At the DFT-r2SCAN level, ordered Sn$_{0.5}$Ge$_{0.5}$O$_{2}$ in I$\bar{4}$m2, #119 (pressurized to 5 GPa) shows a lowest optical phonon at the zone centre (negative if imaginary) of 162.3 cm⁻¹ and a lattice thermal conductivity across the c axis at 300 K of 16.45 W/(m K).

At the SevenNet-0 (machine-learned potential) level, AuF$_{6}$K$_{2}$Na in Fm$\bar{3}$m, #225 shows a lowest optical phonon at the zone centre (negative if imaginary) of -82.37 cm⁻¹.

According to DFT-PBEsol, O$_{6}$Sc$_{2}$SnZn in R3, #146 has a lowest optical phonon at the zone centre (negative if imaginary) of 110.8 cm⁻¹, a mean electronic relative permittivity of 4.752, a long-wavelength refractive index (mean over directions) of 2.180 and a birefringence (extraordinary less ordinary index) of -0.058.

At the DFT-PBEsol level, Ag$_{2}$O$_{6}$SnTe in R3, #146 shows a lowest optical phonon at the zone centre (negative if imaginary) of 72.21 cm⁻¹.

At the DFT-PBEsol level, Cu$_{2}$O$_{4}$Sr in I4$_{1}$/a, #88 shows a lowest optical phonon at the zone centre (negative if imaginary) of 136.8 cm⁻¹.

According to DFT-HSE06, AlNi$_{7}$ in I4/mmm, #139 (remark: doubtful) has a lowest optical phonon at the zone centre (negative if imaginary) of -556.6 cm⁻¹.

At the AM05 level, IrLiSnTi in F$\bar{4}$3m, #216 shows a lowest optical phonon at the zone centre (negative if imaginary) of 171.6 cm⁻¹, a mean electronic relative permittivity of 19.51, a long-wavelength refractive index (mean over directions) of 4.417 and a birefringence (extraordinary less ordinary index) of 0.000.

According to BEEF-vdW, InNbO$_{4}$ in F$\bar{4}$3m, #216 has a lowest optical phonon at the zone centre (negative if imaginary) of -33.26 cm⁻¹.

According to MACE-MPA-0+D3(BJ) (machine-learned potential), F$_{8}$MgNbO$_{2}$V in Cm, #8 (remark: doubtful: it relaxed to a cell whose proportions differ from the given one's by over 8%) has a lowest optical phonon at the zone centre (negative if imaginary) of 54.68 cm⁻¹.

According to PET-MAD-S 1.6 (machine-learned potential), B20 NiSi in P2$_{1}$3, #198 (uniaxial strain ε = -1.2% along [001]) has a lowest optical phonon at the zone centre (negative if imaginary) of 92.97 cm⁻¹.

According to HSE06+D3(BJ), PtS$_{6}$SnTi in R3, #146 (+1.2% equibiaxial strain in (0001)) has a lowest optical phonon at the zone centre (negative if imaginary) of 26.01 cm⁻¹.

At the DFT-HSE06 level, Zn4SSeTe2 in Cm shows a lowest optical phonon at the zone centre (negative if imaginary) of 51.35 cm⁻¹.

At the DFT-r2SCAN level, fluorite CeO$_{2}$ (uniaxial strain ε = +1.6% along [110]) shows a lowest optical phonon at the zone centre (negative if imaginary) of 260.7 cm⁻¹, a mean lattice thermal conductivity at 300 K of 12.97 W/(m K) and a mean lattice thermal conductivity at 300 K with a single isotope of each element of 12.98 W/(m K). Measurements on unstrained CeO2 (Fm-3m) find a thermal conductivity of 11.5 W/(m K) (ceramic, 310.9 K, bulk density 6.20 g/cm3).

At the DFT-HSE06 level, Nb$_{3}$Zr$_{4}$ in I4/mmm, #139 shows a lowest optical phonon at the zone centre (negative if imaginary) of 48.30 cm⁻¹.

At the PET-OMat-S (machine-learned potential) level, CuZr2As3 in P-4m2 shows a lowest optical phonon at the zone centre (negative if imaginary) of 55.61 cm⁻¹.

According to MACE-MPA-0 (machine-learned potential), magnesiocoulsonite (MgO$_{4}$V$_{2}$) (+2% equibiaxial strain in (001)) (remark: not the ground state) has a lowest optical phonon at the zone centre (negative if imaginary) of 38.01 cm⁻¹.

At the DFT-HSE06 level, Ag$_{2}$SeTe$_{2}$ in C2/m, #12 shows a lowest optical phonon at the zone centre (negative if imaginary) of 36.39 cm⁻¹.

At the DFT-r2SCAN level, AuSbSn$_{2}$ in R$\bar{3}$m, #166 (+1% equibiaxial strain in (0001)) shows a lowest optical phonon at the zone centre (negative if imaginary) of 69.55 cm⁻¹.

At the DFT-PBEsol level, ordered Ti$_{0.5}$Hf$_{0.5}$C in R$\bar{3}$m, #166 shows a lowest optical phonon at the zone centre (negative if imaginary) of 205.5 cm⁻¹, a resistivity from phonons at 300 K (in the basal plane) of 14.82 μΩ cm, a resistivity from phonons at 300 K (along c) of 13.07 μΩ cm, an electron-phonon coupling constant λ of 0.207 and an electrons' mean free path at 300 K of 20.11 nm.

According to DFT-PBEsol, ordered Cd$_{0.75}$Zn$_{0.25}$Se$_{0.25}$Te$_{0.75}$ in R3m, #160 has a lowest optical phonon at the zone centre (negative if imaginary) of 24.09 cm⁻¹.

At the DFT (LDA) level, Sc$_{3}$SeTe$_{2}$ in P$\bar{3}$m1, #164 shows a lowest optical phonon at the zone centre (negative if imaginary) of 102.9 cm⁻¹.

According to DFT-r2SCAN, Ga$_{3}$IrLa in I4mm, #107 has a lowest optical phonon at the zone centre (negative if imaginary) of 63.55 cm⁻¹.

At the DFT-HSE06 level, Al$_{2}$CuMo in P4/mmm, #123 shows a lowest optical phonon at the zone centre (negative if imaginary) of 170.9 cm⁻¹.

According to rigid-ion Morse (force field), Ba$_{2}$O$_{3}$Sr in P$\bar{3}$m1, #164 has a lowest optical phonon at the zone centre (negative if imaginary) of 80.54 cm⁻¹.

At the MACE-MPA-0 (machine-learned potential) level, Z-phase CrNTa shows a lowest optical phonon at the zone centre (negative if imaginary) of 74.67 cm⁻¹.

According to DFT-r2SCAN, MoPt$_{2}$ in Immm, #71 (+1.6% equibiaxial strain in (100)) has a lowest optical phonon at the zone centre (negative if imaginary) of 101.3 cm⁻¹.

According to MACE-MPA-0 (machine-learned potential), CaCdCu$_{4}$ in F$\bar{4}$3m, #216 (lattice fixed to that of CaCu$_{4}$In) has a lowest optical phonon at the zone centre (negative if imaginary) of 83.45 cm⁻¹.

According to PET-OMAD-S (machine-learned potential), Hg2Zn2Se3Te in Cm (on the lattice of Cd2Zn2Se3Te) has a lowest optical phonon at the zone centre (negative if imaginary) of 18.56 cm⁻¹.

At the DFT-PBEsol level, PbSi3Ge4 in R3m shows a lowest optical phonon at the zone centre (negative if imaginary) of 31.23 cm⁻¹.

According to BLYP, ScPdCuSn in F-43m has a lowest optical phonon at the zone centre (negative if imaginary) of 80.43 cm⁻¹.

According to rev-vdW-DF2, Rb$_{2}$Se$_{4}$TaTl in I$\bar{4}$2m, #121 has a lowest optical phonon at the zone centre (negative if imaginary) of 35.11 cm⁻¹.

At the PET-OMAD-S (machine-learned potential) level, ordered Mg$_{0.2}$Cd$_{0.8}$Se in R3m, #160 shows a lowest optical phonon at the zone centre (negative if imaginary) of 23.05 cm⁻¹.